Simulation summary

Within HSE06, the (0001) surface of Sc3Ga (P63/mmc) (9.8 Å film) is found to have a calculated energy band gap of 0.00 eV. Within BEEF-vdW, Pt3Cu4 (I4/mmm) is found to have a calculated energy band gap of 0.00 eV. Within HSE06, a (100) film of Ti2WB2 (about 9 Å thick (on the ordered crystal's own axes)) is found to have a calculated energy band gap of 0.00 eV. Within HSE06, K2Sn3Te5 (100) (C2/m) (13.6 Å film) is found to have a calculated energy band gap of 0.65 eV.